Simulation summary

With N12, we obtain for RuV10 (space group C2/m) (+2% biaxial strain in the (001) plane) a near-Fermi-level density of states (DOS, window half-width ≈ 0.4 eV) of 1.325 states/eV per atom.

Calculations on SrCu2PbSb2 (space group P-3m1) with PBEsol yield a B_0 of 58 GPa.